| compound | case | theory | remark | relative change in the a lattice constant if the cell were allowed to relax [%] | lattice strain along b if the cell were freed [%] | relative change in lattice parameter c on relaxing the cell [%] | ratio of linear lattice strain to dopant concentration, ε/N [Å3] | theoretical energy gap change attributable purely to doping-induced lattice strain [eV] |
|---|---|---|---|---|---|---|---|---|
| Pmc21 MgZnO₂ doped with 2.6×10^21 cm^-3 Zr on Mg sites (12.5% substitution) | ordered alloy, periodic array of neutral dopants, at the undoped r2SCAN lattice, site symmetry m | r²SCAN | not checked against measurements; the host is distorted throughout the cell; another form is close in energy, and other methods may prefer it | 0.012 | 1.893 | 1.260 | 3.99 | -0.127 |